With GGA-PBE, we obtain for Al₃CuLa (space group I4mm, #107) a lattice parameter a of 4.292 angstrom, a cell parameter along the c axis of 10.75 angstrom, a crystallographic density D_x of 4.753 g/cm³ and an avg. NN distance r_NN of 2.612 angstrom.
Calculations on GeRu₂Si (space group P2₁, #4) (-0.8% uniaxial deformation along [010]) with GGA-PBE yield a lattice parameter a of 4.822 angstrom, a cell parameter along the b axis of 4.778 angstrom, a cell parameter along the c axis of 4.839 angstrom, a crystallographic density D_x of 9.024 g/cm³, an avg. NN distance r_NN of 2.429 angstrom and a d_min(Ru–first shell) of 2.414 angstrom.
With GGA-PBEsol, we obtain for Al₂Ga₄N₃PSb₂ (space group Pm, #6) (+0.8% uniaxial deformation along [001]) a lattice parameter a of 6.972 angstrom, a cell parameter along the b axis of 3.331 angstrom, a cell parameter along the c axis of 9.442 angstrom, a crystallographic density D_x of 4.924 g/cm³, an avg. NN distance r_NN of 2.083 angstrom and a d_min(Sb–first shell) of 2.553 angstrom.
Calculations on GaIn₃N₄ (space group Pm, #6) (+0.8% uniaxial deformation along [010]) with GGA-PBEsol yield a lattice parameter a of 5.577 angstrom, a cell parameter along the b axis of 3.467 angstrom, a cell parameter along the c axis of 5.972 angstrom, a crystallographic density D_x of 6.761 g/cm³, an avg. NN distance r_NN of 2.051 angstrom and a d_min(In–first shell) of 2.123 angstrom.
With GGA-PBE, we obtain for L10 AuNi (antiferromagnetic order between adjacent (100) planes) a lattice parameter a of 3.060 angstrom, a cell parameter along the c axis of 3.062 angstrom, a crystallographic density D_x of 14.81 g/cm³ and an avg. NN distance r_NN of 2.651 angstrom.
Calculations on MgPbS₂ (space group R3m, #160) with DFT-LDA yield a lattice parameter a of 4.028 angstrom, a cell parameter along the c axis of 22.98 angstrom, a crystallographic density D_x of 4.561 g/cm³, an avg. NN distance r_NN of 2.513 angstrom, a d_min(Pb–first shell) of 2.719 angstrom and a distance from lead to the furthest atom in its first coordination sphere of 2.719 angstrom.
Calculations on Au₄ClN (space group I4̄m2, #119) (pressurized to 8 GPa) with r²SCAN yield a lattice parameter a of 6.945 angstrom, a cell parameter along the c axis of 4.316 angstrom, a crystallographic density D_x of 13.36 g/cm³, an avg. NN distance r_NN of 2.177 angstrom, a d_min(Cl–first shell) of 2.673 angstrom and a distance from chlorine to the furthest atom in its first coordination sphere of 2.673 angstrom.
With GGA-PBEsol, we obtain for GaO₈P₂Sc (space group P4̄, #81) (biaxially strained by -2% in the (001) plane) a lattice parameter a of 5.068 angstrom, a cell parameter along the c axis of 7.817 angstrom, a crystallographic density D_x of 2.520 g/cm³, an avg. NN distance r_NN of 1.600 angstrom, a d_min(Sc–first shell) of 1.954 angstrom and a distance from scandium to the furthest atom in its first coordination sphere of 1.954 angstrom.
Calculations on K2TaVO6 (space group P4/mmm) (at 4 GPa) with GGA-PBEsol yield a lattice parameter a of 3.887 angstrom, a cell parameter along the c axis of 7.697 angstrom, a crystallographic density D_x of 5.800 g/cm³, an avg. NN distance r_NN of 2.062 angstrom and an average V-site bond length (6 nearest neighbors) of 1.913 angstrom.
With GGA-PBEsol, we obtain for HfN₃TiZr (space group P3m1, #156) a lattice parameter a of 3.138 angstrom, a cell parameter along the c axis of 7.632 angstrom, a crystallographic density D_x of 9.176 g/cm³ and an avg. NN distance r_NN of 2.190 angstrom.
Calculations on BiLi₂NbO₆ (space group R3, #146) with DFT-LDA yield a lattice parameter a of 5.294 angstrom, a cell parameter along the c axis of 13.97 angstrom, a crystallographic density D_x of 6.051 g/cm³, an avg. NN distance r_NN of 1.999 angstrom, a d_min(Li–first shell) of 2.077 angstrom and a distance from lithium to the furthest atom in its first coordination sphere of 2.265 angstrom.
With GGA-PBE, we obtain for Ta2NbN3 (space group P-6m2) a lattice parameter a of 2.955 angstrom, a cell parameter along the c axis of 8.684 angstrom, a crystallographic density D_x of 12.57 g/cm³, an avg. NN distance r_NN of 2.234 angstrom, a d_min(N–first shell) of 2.231 angstrom and a distance from nitrogen to the furthest atom in its first coordination sphere of 2.241 angstrom.
With PBE+U, we obtain for F₃Fe₃NO₄ (space group R3, #146) a lattice parameter a of 12.46 angstrom and a cell parameter along the c axis of 4.042 angstrom.
Calculations on HfN₆Nb₅ (space group P6̄m2, #187) with GGA-PBEsol yield a lattice parameter a of 2.978 angstrom, a cell parameter along the c axis of 16.50 angstrom, a crystallographic density D_x of 9.528 g/cm³ and an avg. NN distance r_NN of 2.194 angstrom.
With GGA-PBE, we obtain for Ni₃PtSi₄ (space group Pm, #6) a lattice parameter a of 5.285 angstrom, a cell parameter along the b axis of 3.436 angstrom, a cell parameter along the c axis of 5.761 angstrom, a crystallographic density D_x of 7.676 g/cm³, an avg. NN distance r_NN of 2.324 angstrom and a conventional unit-cell parameter β of 90.22 degrees.
Calculations on Al₂AsP (space group P4̄m2, #115) (-1% uniaxial deformation along [110]) with GGA-PBEsol yield a lattice parameter a of 3.930 angstrom, a cell parameter along the c axis of 11.18 angstrom, a crystallographic density D_x of 3.075 g/cm³, an avg. NN distance r_NN of 2.404 angstrom, a d_min(P–first shell) of 2.382 angstrom and a distance from phosphorus to the furthest atom in its first coordination sphere of 2.382 angstrom.